First-principles data

Compound; Space group; Theory; V/N [A^3/atom]
ordered Mg0.25Zn0.75O; P-43m; GAM; 12.7
RuPdNi2Ge2; P4mm; MACE-MPA-0 (machine-learned potential); 13.4